YbScRh₂Te₂ in #115, +0.5% biaxial strain in the (001) plane / r2SCAN / V/N 21.7 Å³/atom
C₅H₇N₁₁O₆ in #2, at 1 GPa / rVV10 (remark: doubtful) / effective mass of electrons 5.25 m0
AuCoS2 in P2/c / PET-OMat-S (machine-learned potential) / bulk modulus B0 107 GPa
ordered RuIn₀.₂Al₀.₈ in #123 / PET-OMAD-S (machine-learned potential) (remark: without LO-TO splitting) / highest optical phonon frequency at Γ 343 cm^-1
CClN in I4mm / AFQMC / atomization energy per atom 4.233 eV per atom
Sc2Co3Ir3B4 in P6/mmm, +2.25% shear strain between [1-100] and [0001] / CHGNet 0.3.0 (machine-learned potential) / strain energy per atom 1.014 meV atom⁻¹ / tangential stress 1.261 GPa
ordered Ta₀.₅Nb₀.₅W₃ in #65 / PET-OMAD-S (machine-learned potential) / ΔHf -0.05 eV per atom
InGa₆P₄Sb₃ in #8, +1% uniaxial strain along [010] / SevenNet-l3i5 (machine-learned potential) / V/N 25.2 Å³/atom
PdAg₂Zn₂ in #166 / r2SCAN / optical reflectivity at a wavelength of 589 nm 77.79 % / refractive index at 589 nm 1.109 / 589 nm extinction coefficient 3.941 / refractive index at 193 nm 1.223 / 193 nm extinction coefficient 1.467
TiAg2Pt in P4/mmm / PET-OMat-S (machine-learned potential) / softest optical mode frequency at q = 0 (negative if unstable) 65.40 cm^-1
AuAgC4N4 in P2/c / PBEsol / hole effective mass (harmonic mean over directions) 5.447 m0
La₂Ir₅PtCd in #8, at 5 GPa / PBEsol / DOS near EF (about ±0.2 eV) 0.897 states/eV per atom
ordered Ta₀.₅Nb₁.₅CoSi₂ in #5 / PBEsol / V/N 13.8 Å³/atom
PbHgS₂ in #156 / PET-OMat-S (machine-learned potential) / softest optical mode frequency at q = 0 (negative if unstable) 29.25 cm^-1
YNi₄B in #191, +0.5% biaxial strain in the (0001) plane / r2SCAN / cell parameter a 4.975 Å / cell length c 6.857 Å / crystal density 7.558 g/cm³ / mean nearest-neighbour distance 2.238 Å / min. B–1NN distance 2.023 Å / longest B–X distance (X = first-shell neighbor) 2.023 Å
ordered Ga₀.₆Al₀.₄As₀.₄Sb₀.₆ in #119 / r2SCAN / stiffness matrix element C13 43.46 GPa / stiffness matrix element C33 96.03 GPa / stiffness matrix element C44 45.24 GPa / Poisson's ratio (Voigt–Reuss–Hill average) 0.248 / Vickers hardness (empirical model) 5.596 GPa / longitudinal sound speed in the polycrystalline material 4.762 km/s
Hf₂ZnC in #63 / PET-OMAD-S (machine-learned potential) (remark: without LO-TO splitting) / highest optical phonon frequency at Γ 596 cm^-1
Al / vdW-DF-cx / stiffness matrix element C44 34.61 GPa / Poisson's ratio (Voigt–Reuss–Hill average) 0.331 / longitudinal sound speed in the polycrystalline material 6.779 km/s / polycrystalline shear wave velocity 3.406 km/s / Debye characteristic temperature from elastic data 447.2 K [experiment: C44 28 GPa (fcc, single crystal, 298 K), Poisson's ratio 0.33 (>99.5% pure), longitudinal speed of sound 6.4 km/s (plate (bulk) velocity), transverse speed of sound 3080 m/s (mean value), Debye temperature 398 K (representative value)]
CuZnHgBSe4 in I-4 / PBE0 / calculated VBM–CBM gap 1.95 eV
Sb₃Te₄ in #166, on the lattice of Sb3Se4 / LDA / DOS near EF (about ±0.2 eV) 0.388 states/eV per atom
MgHg2Be2Te5 in I-4m2 / PBEsol (remark: without LO-TO splitting) / highest optical phonon frequency at Γ 456 cm^-1
MgGeZnSe₃ in #156, at 1.5 GPa / WC (remark: doubtful: the gap is so narrow that the bands may be crossed or inverted) / calculated direct band gap 1.047 eV
Mg₂Y₃Sn in #164, +2.4% biaxial strain in the (0001) plane, other dimensions held / r2SCAN / DOS near EF (about ±0.2 eV) 0.622 states/eV per atom / strain energy per atom 12.82 meV atom⁻¹ / mean in-plane stress σ∥ (positive = tensile) 3.089 GPa
AgCuTeO₄ in #82 / r2SCAN / crystal density 5.735 g/cm³ / mean nearest-neighbour distance 1.968 Å / cell parameter a 5.945 Å
Sc₂CuIn₃ in #156 / LDA / V/N 20.1 Å³/atom
Mg2Cd5Se2Te5 in R3m / r2SCAN / ΔHf -0.77 eV per atom
SnTiPtSe₆ in #149 / MS-PBEl / calculated VBM–CBM gap 0.39 eV
AlAs in #139 / PBEsol / DOS near EF (about ±0.4 eV) 0.348 states/eV per atom
ZrTaNbMoS₈ in #25 / r²SCAN+D3(BJ) (remark: doubtful) / magnetic moment 0.08 μB per atom
NbCr4Mo5 in P4/mmm / GAM / DOS near EF (about ±0.2 eV) 0.708 states/eV per atom
UAsTe in #129 / PET-OMat-S (machine-learned potential) / stiffness matrix element C44 40.16 GPa / Poisson's ratio (Voigt–Reuss–Hill average) 0.286 / longitudinal sound speed in the polycrystalline material 3.416 km/s / polycrystalline shear wave velocity 1.871 km/s / Debye characteristic temperature from elastic data 211.7 K
Pb₃ZnSTe₃ in #160, on the lattice of Cd3ZnSTe3 / r²SCANh (remark: doubtful: a control may not isolate what it is meant to, or may not be quite as described) / photon energy at which the absorption coefficient reaches 10 μm⁻¹ 1.147 eV / optical reflectivity at a wavelength of 589 nm 40.13 % / refractive index at 589 nm 4.271 / 589 nm extinction coefficient 0.869 / refractive index at 193 nm 1.266 / 193 nm extinction coefficient 2.224